Calculated properties

| Crystal | Symmetry | System | Method | Remark | Result |
|---|---|---|---|---|---|
| Ga4Sb3P | P-43m | - | PBE | - | electronic density of states near the Fermi level (within about 0.4 eV) 0.033 states/eV per atom |
| Pd3Cu intermetallic | I4/mmm, no. 139 | (100) surface plane, t_film = 3.8 Å | PBEsol | - | electronic density of states near the Fermi level (within about 0.2 eV) 1.679 states/eV per atom |
| CdMgZn2S2Se2 | P2 | - | PBEsol | - | atomic volume 23 Å^3/atom |
| zirconium tin selenide (ZrSnSe4) | Imma, no. 74 | - | PBE | - | lattice parameter a 7.613 Å; lattice constant b 7.799 Å; unit cell dimension c 11.21 Å |
| In4Se3S | P3m1, no. 156 | bismuth substituting for selenium (Bi_Se) (site 2 of 3), x_Bi = 8.33% | r2SCAN+D3(BJ) | doubtful: the moment doesn't fit the electron count, so bands are partly filled on this k-mesh | theoretical maximum gap around the Fermi energy 0.295 eV; theoretical energy separation between the highest filled and lowest empty states 0.000 eV |
| Ti2MnCo | Fm-3m | neutral Ti vacancy, 32-atom cell | RPBE | - | electronic density of states near the Fermi level (within about 0.4 eV) 0.662 states/eV per atom |
| B2 CoFe | Pm-3m | (110) surface, 5.9 Å film | LDA | - | E_vac − E_F 4.9 eV |
| CdZnS2 | R3m | (11-20) surface, 6.0 Å film | PET-OMat-S (machine-learned potential) | - | surface energy per unit area 0.4 J m-2 |
| In2PSb(11-20) slab | P3m1, no. 156 | t_film = 4.4 Å | PBE | - | average nearest-neighbor distance 2.595 Å; film thickness measured between the outermost atomic centers 3.208 Å; minimum distance between any two atoms 2.518 Å |
| LuNi2B2C | I4/mmm | (100) surface, 3.5 Å film | r²SCAN | - | E_vac − E_F 4.6 eV |
| face-centered cubic Ni(111) slab | - | t_film = 10.0 Å | WC | - | electronic density of states near the Fermi level (within about 0.2 eV) 1.694 states/eV per atom; spin polarization near the Fermi level -80.10 %; maximum local spin moment 0.713 Bohr magnetons |
| lead cadmium tin telluride (Pb4CdSnTe6) | P-3m1, no. 164 | antimony substituting for lead (Sb_Pb) (site 2 of 2), 1 in every 12 substituted | PBE | doubtful | unit cell dimension c 22.42 Å |
| PdAuSn8 intermetallic | C222, no. 21 | (010) surface plane, t_film = 5.8 Å | PBEsol | - | surface energy per unit area 0.4 J m-2 |
| NiAl5 intermetallic | C2/m, no. 12 | (100) surface plane, t_film = 13.3 Å | PBE | - | E_vac − E_F 4.1 eV |
| Ba2F2BrI | P4mm | - | SevenNet-l3i5 (machine-learned potential) | - | atomic volume 29 Å^3/atom |
| Na8Tl2Cl3F5Br2 | Pm, no. 6 | - | PET-MAD-S 1.6 (machine-learned potential) | - | atomic volume 20 Å^3/atom |